Simulation summary

| compound | symmetry | method | remark | result |
|---|---|---|---|---|
| Mn3Cr5Fe3Si5 | R3m | PBEsol | doubtful | spin polarization around the Fermi energy 43.27 %; highest spin moment of any atom 2.064 Bohr magnetons |
| Ba2Ni4Zn3Ga | #115 | PBEsol | - | atomic volume 18.3 Å³ per atom |